| compound | symmetry | system | method | remark | result |
|---|---|---|---|---|---|
| single I-for-Ti substitution 4.7 Å under the terminating Si plane of C54 TiSi$_2$(111) | - | cell edges a₀ < b₀ < c₀ | BEEF-vdW on rescaled rev-vdW-DF2 geometries | the same calculation in rev-vdW-DF2 missed its lab check on pure metals; the clean surface is partly reconstructed | energy to replace one titanium atom with iodine, referred to gaseous HI less half a molecule of H$_2$ and to solid titanium 6.93 eV |
| gas-phase reaction CaMe2 → CaMe + Me | - | - | a collision-limit estimate on ωB97M-V//PBE0-D3(BJ) | not checked against measurements | common logarithm of an upper bound on the high-pressure-limit rate constant in s⁻¹ at 200 °C -8.1; common logarithm of an upper bound on the high-pressure-limit rate constant in s⁻¹ at 300 °C -3.8; common logarithm of an upper bound on the high-pressure-limit rate constant in s⁻¹ at 400 °C -0.8 |
| Pd7Ga3 | C2/m | r2SCAN structure, axes b < c < a | LAK + Boltzmann transport with a constant relaxation time | the same calculation in r2SCAN missed its lab check on Hall coefficients for a constant mean free path; so anisotropic that a polycrystal's value can lie far from the mean | ordinary Hall coefficient R$_0$ in the weak-field limit at 295 K, averaged over directions (negative for electron-like carriers) 0.384 ×10⁻¹⁰ m³/C |
| the gas-phase ion-pair formation e⁻ + SnF(NH2)2 → SnF(NH2)⁺ + NH2⁻ + e⁻ | - | - | B2GP-PLYP-D3(BJ)//ωB97X-D3(BJ) | not checked against measurements | thermochemical onset at 0 K 9.45 eV |
| InGaZnO$_4$ (amorphous, quench rate = 270 K/ps) | - | Zn atom (bonded to 4 O; 3.59 Å from the defect) at an O vacancy (charge +2; the missing O was bonded to 3 In; nearest metals In at 2.3 Å, In at 2.5 Å, In at 2.7 Å, In at 3.2 Å and Ga at 3.5 Å) | HSE06 on r2SCAN geometries | such values missed their lab check; a learned potential made the glass | ⁶⁷Zn NQCC (C_Q) 25.2 MHz |
| elementary step SiBr$_2$CH$_3$* → SiBrCH$_3$* + Br* on the Si-terminated (210) surface of TiSi (cell with b < c < a) | - | - | optB88-vdW//rev-vdW-DF2 | the same calculation in rev-vdW-DF2 missed its lab check | activation energy from the adsorbed reactant 0.07 eV |
| HfO$_2$ (polar orthorhombic, No. 29) doped with Ta on 6.25% of cation sites and N on 3.12% of anion sites | - | zero external stress, single Hf$_{30}$Ta$_2$O$_{62}$N$_2$ SQS cell, concerted ferroelectric switching by O migration across the cation layers via Pbcm | PBEsol | the same calculation in r2SCAN+rVV10 missed its lab check; real films switch at far lower fields | intrinsic E$_c$ from the steepest slope of the path (forward) 18.2 MV/cm; backward-switching intrinsic E$_c$, from the steepest gradient of the energy–polarization path 18.2 MV/cm |
| B-substituted diamond (Fd-3m, B/(B+C) = 1.56%, B content 2.8×10²¹ cm⁻³) | - | periodic charge-neutral doping, pristine r2SCAN lattice constants, SOC not included | LAK on r2SCAN geometries | not checked against measurements | calculated band gap E$_g$ of the undoped host 4.748 eV |
| pair of neutral Ar and In atoms in vacuum | - | head-on approach along the lowest potential curve found, at the stated c.m. energy | scalar-relativistic r2SCAN | not checked against measurements | closest-approach distance at 1000 eV 0.588 Å; closest-approach distance at 3000 eV 0.3971 Å |
| few-layer GaSe (3 layers, stacking order AbbA-BccB-CaaC) | - | stacking sequence read from the bottom up, capital letters denote anions | r2SCAN+rVV10 | not checked against measurements | interlayer E$_{bind}$ (per interface) 14.96 meV/Å^2; dipole potential step (upper vacuum relative to lower vacuum) -34.7 mV; out-of-plane polarization P_2D (positive upward) -0.307 pC/m |
| the reaction CH3C(CH)CH* → CH3CCH* + CH* on Mo(321) | - | - | rev-vdW-DF2 | - | TS bond distance of the cleaving C–C bond 1.94 Å; ν$_{imag}$ of the transition state (magnitude, slab frozen) 343 cm-1; total net Bader charge of the adsorbed species in the TS geometry -1.73 e; ZPE(TS) − ZPE(reactant state) -0.11 eV |
| dissociative attachment of a free electron to YCl$_3$(CO) (gas phase, products YCl$_2$(CO)⁻ and Cl) | - | - | PBE0-D3(BJ)//ωB97X-D3(BJ) | not checked against measurements | thermochemical onset at 0 K 3.56 eV |